* KAsHf2O6 (space group Amm2), 9 GPa: PET-MAD-S 1.6+D3(BJ) (machine-learned potential) V/N 13 Å³/atom
* MoPd2 (space group Immm): SevenNet-0 (machine-learned potential) ΔHf -0.1 eV atom⁻¹
* CoVO4 (space group P2/c): HSE06 calculated minimum direct band gap 1.755 eV
* CuCoC4N4Se4 (space group I-4): r2SCAN total magnetic moment per atom 0.3 μB/atom
* CdZnSe2 (space group Pna21): HSE06 ΔHf -0.8 eV atom⁻¹
* RuFeP2 (space group P21/m): r2SCAN total magnetic moment per atom 0.1 μB/atom
* BaIrIn2 (space group Cmcm), 2 GPa: PBEsol density of states N(E) averaged over approximately EF ± 0.2 eV 0.436 states/eV per atom
* Ta2Mo5 (space group R-3m), +2% (10-10) biaxial strain: PBEsol density of states N(E) averaged over approximately EF ± 0.2 eV 0.476 states/eV per atom, strain energy 15.40 meV/atom, mean in-plane stress (negative in compression) 7.827 GPa